First-principles data

fluorinated α-Al2O3(0001), with 15.3 bridging F per nm², surface Al atom (bonded to 2 F and 3 O, and to Si of the adsorbate; 0.7 Å below the adsorbate-free surface's top heavy atom) beside reacted SiH2 (turned into FH2Si (with F from the slab, on Al)), coverage 0.73 per nm² by r2SCAN on r2SCAN+rVV10 geometries (remark: other products may be lower) → Bader charge of Al (ground state) 2.40 e, Bader charge of Al (with the core hole, counting its charge) 2.10 e
amorphous In-Ga-Zn oxide (In:Ga:Zn = 3:1:2), Zn atom (bonded to 4 O at 1.91 to 2.12 Å), defect-free, quenched sample 7 by r2SCAN with semicore states (remark: such values missed their lab check; a learned potential made the glass) → quadrupole coupling C_Q of ⁶⁷Zn 28.6 MHz
aqueous [Bi(H2PO4)(OH)(H2O)4]⁺, pentagonal pyramidal, singlet, ligand bound by 1 phosphoryl O, protonated at phosphoryl O ×2; ligand, in any protonation state: phosphate by B3LYP-D4/C-PCM with 12 explicit outer waters → mean bond length from Bi to the ligand's phosphoryl O 2.372 Å, mean bond length from Bi to hydroxide 2.133 Å, mean bond length from Bi to water 2.543 Å, number of hydrogen bonds donated to the outer waters 8, number of hydrogen bonds accepted from the outer waters 5
amorphous indium gallium zinc oxide with an atomic ratio of In:Ga:Zn = 1:3:2, H atom (neighbours Zn at 1.79 Å (which has 4 O), Ga at 1.95 Å (5 O); nearest O at 2.37 and 2.49 Å) at interstitial H (charge 0; as H on metal; nearest metals Zn at 1.8 Å, Ga at 1.9 Å, Ga at 2.8 Å, Ga at 2.8 Å and Zn at 3.1 Å) by r2SCAN (remark: a learned potential made the glass; this form is never the stable one in HSE06) → net s spin on the atom (in its PAW sphere) 0.194 electrons
gas-phase ion-pair dissociation e⁻ + CHF2Cl → CHF2⁺ + Cl⁻ + e⁻ by B2GP-PLYP-D3(BJ)//ωB97X-D3(BJ) (remark: not checked against measurements) → thermochemical threshold energy at 0 K 8.73 eV
amorphous indium gallium zinc oxide with an atomic ratio of In:Ga:Zn = 1:1:2, In atom (bonded to 5 O at 2.05 to 2.13 Å), defect-free, melt-quenched sample 5 by r2SCAN with semicore states (remark: such values missed their lab check, which had only other elements; a learned potential made the glass) → quadrupole coupling C_Q of ¹¹⁵In -200 MHz
alpha-quartz SiO2 in P3_221, no. 154, complex of B incorporated on the Si sublattice and Mg incorporated on the Si sublattice, charge -2, spin 1/2, about C1 symmetry, nucleus: Si with 4 O at 1.59 to 1.62 Å, 3.48 Å from the atom with the most spin by HSE06 → net spin on the atom (in its Voronoi cell) 0.001 electrons, net d spin on the atom (in its PAW sphere) 0.001 electrons
gas-phase dissociation SiMe3(NCO) → SiMe3 + NCO by CCSD(T)//ωB97X-D3(BJ) (remark: not checked against measurements) → bond dissociation energy at 0 K 5.39 eV
bare Si(100) slab with p(2×2) dimer buckling, Ga atom (in C2H6Ga; bonded to 2 C, and to Si of the surface) of reacted GaMe3 (split into C2H6Ga (on Si) and CH3 (on Si)), surface coverage 0.85 nm⁻² by PBEsol ΔSCF on r2SCAN+rVV10 geometries (remark: its lab check passed, but had no case like this; its calibration, in a metal, may not carry over; other products may be lower) → core-level Ga 2p3/2 binding energy (from the vacuum level of the adsorbate-free surface, calibrated to one measured line) 1121.94 eV
the reaction AlF2* → AlF* + F* on Mo(321) by optB88-vdW//rev-vdW-DF2 (remark: the same calculation in rev-vdW-DF2 missed its lab check) → activation barrier from the adsorbed reactant 0.13 eV
rocksalt MgO, diffusion of interstitial H, path: the lowest for long-range travel, charge -1 by r2SCAN (remark: not checked against measurements) → migration barrier 0.92 eV, migration volume (positive if pressure raises the barrier) 3.3 Å³, slope of the migration barrier with tensile biaxial strain in the (001) plane (minimum over orientations) -221 meV/%, slope of the migration barrier with tensile biaxial strain in the (001) plane (maximum over orientations) 38 meV/%, slope of the migration barrier with tensile strain under uniaxial stress along [110] (minimum over orientations) -158 meV/%, slope of the migration barrier with tensile strain under uniaxial stress along [110] (maximum over orientations) 18 meV/%
sinoite (Si2N2O), Al incorporated on the Si sublattice, charge 0, spin 1/2, about C1 symmetry, nucleus: N with 3 Si at 1.71 to 1.73 Å, 2.77 Å from the atom with the most spin by r2SCAN on HSE06 geometries (remark: in a test radical the isotropic part was over 25% off the all-electron value) → isotropic ¹⁴N hyperfine coupling a 2.03 MHz, axial ¹⁴N hyperfine coupling b (A∥ = a + 2b) 2.73 MHz
Sn(NMe2)4 adsorbed on bare NiSi(010), in the setting Pnma, whose b is the shortest axis, coverage 0.44 per nm², reacted: split into SnC6H18N3 (on Ni and Si) and C2H6N (on Si), 1 Sn-N bond opened by r2SCAN+rVV10 (remark: not checked against measurements; the thin slab distorts; the surface is metastable, as it has a lower form; other products may be lower) → reactive adsorption energy from the gas (negative if exothermic) -5.66 eV
gas-phase reaction ZrCp2Me2 + H2O → ZrCpMe2(OH) + CpH by CCSD(T)//PBE0-D3(BJ) (remark: not checked against measurements; the barrier from the reactants' complex may be much higher) → activation enthalpy at 298 K (one step, from separated reactants) 107.2 kJ/mol
GaF3(01-12) (5-fold-coordinated site), vacancy left by removing a top Ga atom (originally bonded to 5 F) and 3 F, surface area of 2.01 nm² per cell by HSE06-D3(BJ)//r2SCAN+rVV10 (remark: not checked against measurements) → change in energy once the other metal atoms can change sites -0.36 eV
Nb on W's site in free-standing monolayer WSe2 (2H) under 4% biaxial tension by HSE06 (remark: the spin is unsure; such sites, shapes and spins missed their lab check) → net spin moment (charge +1) 2 μB
amorphous indium gallium zinc oxide with an atomic ratio of In:Ga:Zn = 4:1:1, O atom (neighbours In at 2.02 Å (which has 4 O), In at 2.06 Å (5 O), In at 2.23 Å (6 O)), pristine structure from quench run 1, 1 eV line broadening, absolute energy scale set by the measured peak of ZnO by r2SCAN with a full core hole (remark: not checked against measurements; a learned potential made the glass) → peak cross-section of the O K-edge absorption (1st of 4 peaks) 0.79 Mb, peak cross-section of the O K-edge absorption (2nd of 4 peaks) 0.75 Mb, peak cross-section of the O K-edge absorption (3rd of 4 peaks) 0.79 Mb, peak cross-section of the O K-edge absorption (4th of 4 peaks) 0.40 Mb
B2 RuGa by HSE06 (remark: not checked against measurements; this method has a lower state, which isn't used) → Fermi surface area summed over both spins 49.4 Å⁻², mean Fermi velocity 8.44 ×10⁵ m/s, density of states at the Fermi level 0.800 states/(eV atom)
system of two uncharged Zr atoms in free space, head-on approach along the lowest potential curve found, at the stated c.m. energy by scalar-relativistic MP2 (remark: not checked against measurements) → distance of closest approach (at 30 eV) 1.390 Å, distance of closest approach (at 100 eV) 1.145 Å, distance of closest approach (at 300 eV) 0.907 Å, distance of closest approach (at 1000 eV) 0.652 Å
aq. reaction yielding H2O + P(O)(OH)2(OGe(OH)3) from H3PO4 + Ge(OH)4, undissociated solutes at 1 mol L⁻¹ in pure water, no explicit solvent molecules by PBE0-D3(BJ)/SMD//B3LYP-D4 (remark: checked against only a few measurements) → Gibbs energy of reaction at 25 °C 5.7 kJ/mol
gaseous BS, name: boron monosulfide by ωB97X-D3(BJ) → Hirshfeld charge on the B atom 0.14 e, Hirshfeld charge on the S atom -0.14 e, Hirshfeld spin population on the B atom 0.94, Hirshfeld spin population on the S atom 0.06
reaction MoCp2(NH)* → MoCp2* + NH* on Mo/N-terminated β-Mo2N(001) by RPBE//rev-vdW-DF2 (remark: this method puts whole depositions too far uphill; the program warned about an electronic state) → reaction energy (each species adsorbed separately) -0.32 eV
N segregant at the O-terminated Mo(110)/SiO2(0001) coincidence interface (SiO2 as α-quartz), interfacial solute density of one atom per 1.19 nm², 17:6 surface cells in coincidence at 4.7°, SiO2 side strained by -0.9% and -4.3% by RPBE (remark: not checked against measurements; an idealized interface, with no sites tried inside the SiO2; the partner has distorted) → segregation energy from an interstitial site in bulk Mo (negative if bound) (most stable site) -1.53 eV
SiN adsorbed on Ru(0001) by optB88-vdW//rev-vdW-DF2 (remark: the same calculation in rev-vdW-DF2 missed its lab check) → formation energy (against NH3(g), SiH4(g) and H2(g)) -0.99 eV